Computed values

orthorhombic ZnCa₂Sb₂ (Ibam) by r2SCAN+rVV10 → bulk over shear modulus 1.99, longitudinal sound speed 4.09 km/s, transverse sound speed 2.24 km/s, mean sound speed 2.50 km/s, Debye temperature 246 K, minimum lattice thermal conductivity 0.52 W/(m K)
tetragonal LaPS₄ (I4₁/acd) by r2SCAN+rVV10 → electron density of states mass 6.3 m_e, effective density of conduction states at 300 K 4e+20 per cm³, distance to the next conduction band 0.00 eV, hole mass 3.5 m_e, hole density of states mass 6.3 m_e, effective density of valence states at 300 K 4e+20 per cm³